Calculated properties

PBE run on Co2Al5 (C2/m), (100) surface plane, 8.4 Å thick film finished: workfunction = 4.4 eV
LDA run on KRbSn2O3 (R-3m), neutral missing Rb atom, supercell size: 28 atoms, reference: pure elements finished: defect formation energy = 3.1 eV
r²SCAN run on γ-SnF2, (001) surface plane, 6.1 Å thick film finished: electron affinity (EA) = 2.8 eV
PBEsol run on YScInN3 (I4mm) finished: volume = 13 Å^3/atom
PBEsol run on CsRbTiF6 (P3m1), (11-20) surface plane, 6.0 Å thick film finished: ⟨d_NN⟩ = 2.072 Å, vertical distance between the film's topmost and bottommost nuclei = 5.133 Å, minimum interatomic distance = 1.817 Å
MACE-MPA-0 (machine-learned potential) run on B12GeC2 (Cm) (remark: doubtful: the cell and its end members may not have kept one structure) finished: excess enthalpy over a mechanical mixture of Cm B4C and Cm B4Ge = -32.53 meV per atom
PBEsol run on Sr5Sb2PO12 (P-1) finished: volume = 14 Å^3/atom
PBE run on Pd3Li (Pm-3m) finished: unit-cell parameter a = 3.885 Å